First-principles data

According to DFT-LDA, Pbcn-phase HfO2 with Ca and Nb substituting 3.12% and 6.25% of the cations, respectively (zero external stress, random alloy modelled by one Hf29Nb2CaO64 SQS) (remark: not checked against measurements) has an energy relative to the polar Pca21 phase of 121.1 meV per formula unit. At the HSE06 on r²SCAN+rVV10 geometries level, Nb,N-codoped t-ZrO2 (P42/nmc) with 6.25% Nb on the cation sublattice and 3.12% N on the anion sublattice (zero external stress, random alloy modelled by one Zr30Nb2O62N2 SQS) (remark: the same calculation in r2SCAN+rVV10 missed its lab check) shows an energy relative to the polar Pca21 phase of 25.4 meV per formula unit. According to DFT-LDA, monoclinic Hf0.5Zr0.5O2, space group P21/c, with Sc on 6.25% and W on 3.12% of cation sites (zero external stress, random alloy modelled by one Zr15Hf14Sc2WO64 SQS) (remark: not checked against measurements) has an energy relative to the polar Pca21 phase of -43.1 meV per formula unit. According to r2SCAN meta-GGA, monoclinic Hf0.5Zr0.5O2, space group P21/c, with Y on 12.5% and Mo on 6.25% of cation sites (zero external stress, random alloy modelled by one Hf13Zr13Y4Mo2O64 SQS) (remark: not checked against measurements) has an energy relative to the polar Pca21 phase of -35.7 meV per formula unit. According to r²SCAN+rVV10, monoclinic (P21/c) Hf0.5Zr0.5O2 with Sc on 12.5% of the cation sites and Mo on 6.25% of the cation sites (stress-free, one quasi-random Hf13Zr13Sc4Mo2O64 cell) (remark: not checked against measurements) has an energy relative to the polar Pca21 phase of -41.1 meV per formula unit. According to r²SCAN+rVV10, (Sc, V):ZrO2, antipolar orthorhombic Pbca, Sc/(all cations) = 6.25%, V/(all cations) = 6.25% (zero external stress, random alloy modelled by one Zr28Sc2V2O64 SQS) (remark: not checked against measurements) has an energy relative to the polar Pca21 phase of 3.6 meV per formula unit. According to HSE06 on r²SCAN+rVV10 geometries, monoclinic (P21/c) HfO2 with Sr on 6.25% of the cation sites and W on 6.25% of the cation sites (stress-free, one quasi-random Hf28Sr2W2O64 cell) (remark: not checked against measurements) has an energy relative to the polar Pca21 phase of -47.5 meV per formula unit. According to r2SCAN meta-GGA, Pbcn-phase HfO2 with Y and Mo substituting 6.25% and 3.12% of the cations, respectively (zero external stress, random alloy modelled by one Hf29Y2MoO64 SQS) (remark: not checked against measurements) has an energy relative to the polar Pca21 phase of 20.3 meV per formula unit. According to GGA-PBEsol, antipolar orthorhombic (Pbca) Hf0.5Zr0.5O2 with Y on 9.38% of the cation sites and V on 9.38% of the cation sites (stress-free, one quasi-random Hf13Zr13Y3V3O64 cell) (remark: not checked against measurements; the polar phase is strongly distorted) has an energy relative to the polar Pca21 phase of 15.3 meV per formula unit. At the HSE06 on r²SCAN+rVV10 geometries level, Sc,H-codoped t-Hf0.5Zr0.5O2 (P42/nmc) with 3.12% Sc on the cation sublattice and 1.56% H on the anion sublattice (zero external stress, random alloy modelled by one Zr16Hf15ScO63H SQS) (remark: the same calculation in r2SCAN+rVV10 missed its lab check) shows an energy relative to the polar Pca21 phase of 52.2 meV per formula unit. At the r²SCAN+rVV10 level, tetragonal (P42/nmc) ZrO2 co-doped with La on 6.25% and Sc on 6.25% of the cation sites, with compensating vacancies on 3.12% of the O sites (zero external stress, random alloy modelled by one Zr28La2Sc2O62 SQS) (remark: this method missed its lab check; a more distorted form of the stress-free polar phase is lower; the tetragonal cell is distorted, and is tetragonal only on average) shows an energy relative to the polar Pca21 phase of -27.2 meV per formula unit. At the DFT-LDA level, monoclinic ZrO2, space group P21/c, with Ge on 6.25% and Ti on 6.25% of cation sites (zero external stress, random alloy modelled by one Zr28Ge2Ti2O64 SQS) (remark: not checked against measurements; the polar phase is strongly distorted) shows an energy relative to the polar Pca21 phase of -32.3 meV per formula unit. At the r²SCAN+rVV10 level, (Sc, V):ZrO2, antipolar orthorhombic Pbca, Sc/(all cations) = 3.12%, V/(all cations) = 3.12% (zero external stress, random alloy modelled by one Zr30ScVO64 SQS) (remark: not checked against measurements) shows an energy relative to the polar Pca21 phase of -4.8 meV per formula unit. According to HSE06 on r²SCAN+rVV10 geometries, monoclinic ZrO2, space group P21/c, with Mg on 6.25% and Ta on 12.5% of cation sites (zero external stress, random alloy modelled by one Zr26Ta4Mg2O64 SQS) (remark: not checked against measurements) has an energy relative to the polar Pca21 phase of -71.9 meV per formula unit. At the r2SCAN meta-GGA level, tetragonal (P42/nmc) Hf0.25Zr0.75O2:Sr with Sr at a cation-site fraction of 6.25% and compensating V_O at an O-site fraction of 3.12% (zero external stress, random alloy modelled by one Zr23Hf7Sr2O62 SQS) (remark: the same calculation in r2SCAN+rVV10 missed its lab check; the tetragonal cell is distorted, and is tetragonal only on average; nearer to cubic than to tetragonal) shows an energy relative to the polar Pca21 phase of -23.9 meV per formula unit. At the r²SCAN+rVV10 level, (Mg, Mo):HfO2, antipolar orthorhombic Pbca, Mg/(all cations) = 6.25%, Mo/(all cations) = 6.25% (zero external stress, random alloy modelled by one Hf28Mg2Mo2O64 SQS) (remark: not checked against measurements) shows an energy relative to the polar Pca21 phase of -11.3 meV per formula unit.